[harmonic transition-state theory on r2SCAN+rVV10//rev-vdW-DF2] the reaction Rh(acac)(cod)* → Rh(cyclo[CCH2CH2CHCHCH2CH2CH])(acac)* + H* on Rh(211) precovered with 7.9 NH per nm², 1.78 nm² cell, acac: acetylacetonate, cod: 1,5-cyclooctadiene (remark: the same calculation in rev-vdW-DF2 missed its lab check on clean surfaces' barriers; the surface itself rearranges; the layer rearranges into a higher form than its reference, and a lower one may exist; the slab's lower magnetic state isn't used; may be too fast, as any rise to the separated fragments isn't counted): log10 of the forward rate constant in s⁻¹ at 200 °C = 2.8, log10 of the forward rate constant in s⁻¹ at 300 °C = 4.6, log10 of the forward rate constant in s⁻¹ at 400 °C = 5.8